| compound | space group | system | method | remark | result |
|---|---|---|---|---|---|
| c-Si | - | $\mathrm{Te_{Si}}$–$\mathrm{Pt_{Si}}$ center, in its lowest form at each charge | DD-r²SCAN | - | ΔV$_{rel}$ (q = +2, E$_F$ = E$_V$) 11.5 Å³; relaxation volume of the defect with charge +2, electron chemical potential at the CBM 6.1 Å³; ∂E^f/∂ε$_{biax}$, (001) plane, tensile ε > 0, q = +2, E$_F$ = VBM -90 meV/%; dE_f/dε for uniaxial stress ∥ [110] (ε > 0 in tension, q = +2, E$_F$ = E$_{VBM}$, min. over orientations) -102 meV/%; formation energy change per unit tensile strain under [110] uniaxial stress, highest value over orientations, q = +2, E$_F$ at the valence band maximum 17 meV/% |
| WF$_6$ adsorption on GaN(10$\bar{1}$0) bearing Ga–NH$_2$ and N–H terminations, one per top atom | - | coverage 1.01 per nm², intact | ωB97M-V//r²SCAN+rVV10 | not checked against measurements; a bond of the surface opens | electronic adsorption energy ΔE$_{ads}$, exothermic negative -1.55 eV |
| wurtzite ZnO | - | $\mathrm{S_{O}}$–$\mathrm{Li_{Zn}}$ center, in its lowest form at each charge | HSE | not checked against measurements | lowest eigenvalue of the elastic dipole tensor in charge state +1, with the Fermi level at the VBM (positive for lattice expansion) 3.4 eV; middle eigenvalue of the elastic dipole tensor, charge state +1, E$_F$ at the valence band maximum (positive for lattice expansion) 11.9 eV; P$_{max}$(q = +1, E$_F$ = E$_{VBM}$), largest eigenvalue of the elastic dipole tensor (positive = expansion) 16.2 eV |
| intermediate of the gas-phase reaction WF$_6$ + Si(NH$_2$)(OSiH$_3$)$_3$ → W(NH$_2$)F$_5$ + SiF(OSiH$_3$)$_3$ | - | singlet, with both the old and the new bonds; second reactant: a molecular model of an amino group on oxide; surface modeled: silicon oxynitride | ωB97X-D3(BJ) | - | entropy minus the summed entropies of the isolated reactants, all at 1 bar and 298 K -209.0 J/(mol K); Hirshfeld partial charge summed over the first reactant's atoms -0.01 e |
| bare Cu(111) | - | adsorbed product of the step C5H5* → C5H4* + H* (earlier: Cp is adsorbed alone), coverage 1.14 per nm² | r²SCAN on r²SCAN+rVV10 geometries | the product may have lower forms | Φ (with adsorbate) 4.44 eV |
| non-crystalline In$_2$O$_3$ | - | In atom (with a share of the trapped electrons; neighbours O at 2.14, 2.18, 2.19 and 2.24 Å; nearest metal In at 3.04 Å; 4.88 Å from the defect) at interstitial H (charge -1; as a hydroxyl; nearest metals In at 2.3 Å, In at 2.7 Å, In at 2.7 Å, In at 2.8 Å and In at 3.1 Å) | HSE06 on r²SCAN geometries | such values missed their lab check, which had only other elements; a learned potential made the glass; it may ionize in a larger cell; metals trap two of the electrons, and in HSE06 such forms are almost never as stable as charge +1; includes a lasting rearrangement of the glass | C_Q(¹¹⁵In) 160 MHz; electric field gradient asymmetry parameter 0.42 |
| wz-Al$_{0.75}$Sc$_{0.25}$N alloyed with P at an anion fraction of 4.17% | - | stress-free, one quasi-random Al36Sc12P2N46 cell, uniform polarization reversal through the layered hexagonal structure | HSE06 on r²SCAN+rVV10 geometries | not checked against measurements | switching barrier E$_b$ 187.3 meV per formula unit |
| TaC | Fm-3m | Sn migration by the vacancy mechanism, on Ta's site, paired with a vacancy of Ta | r²SCAN | not checked against measurements; activation energies built on it missed their lab check | migration barrier in all three dimensions 5.18 eV; highest saddle-point energy for solute jumps, relative to the most stable solute–vacancy pair 1.90 eV |
| Al(N(CH$_3$)$_2$)3F on Al-terminated D0_23 ZrAl$_3$(110) | - | - | rev-vdW-DF2 | - | d$_{min}$(Al_ads-Al_surf) 3.02 Å; nearest surface Al distance from adsorbate N 2.02 Å; longest Al-N bond length in the adsorbate 2.04 Å; longest C-N bond length in the adsorbate 1.50 Å; Al-F bond length of the adsorbed species 1.71 Å |
| short-circuited Ru(0001)/Pca2_1-ZrO$_2$(111)/Ru(0001) heterostructure | - | 6 cation planes thick, hcp Ru strained to fit the film, abrupt single-domain model, polarization counted from cubic fluorite, with 1/2 O added for each outermost cation at its top interface, polarized away from the top interface | r²SCAN+rVV10 | not checked against measurements | ratio of the out-of-plane polarization in the middle of the film to that of the bulk 91 % |
| aqueous oxidation of the Ge-H bond of Ge(SiH$_3$)$_3$-H (a SiGe cluster model) by peracetic acid with HF | - | 3 further explicit waters, etchant at 1 mol/L, its parts already together, one-step oxidation | ωB97M-V/SMD//B3LYP-D4 | this method missed its lab check | ΔG of the reactant complex vs. separated reactants (25 °C) 23.7 kJ mol⁻¹; Gibbs free energy of the product complex relative to the separated reactants at 25 °C -332.4 kJ mol⁻¹ |
| substitutional F on the O site in amorphous In-Ga-O (In:Ga = 2:1) | - | at an O site originally bonded to Ga at 1.84 Å, In at 2.11 Å, In at 2.20 Å | DD-PBE0 | a learned potential made the glass; not checked against measurements; one site in one model | Fermi level, counted upwards from the conduction band minimum, at which the ion takes two electrons and parts into a neutral O vacancy and a distant ion (charge +1) 0.66 eV |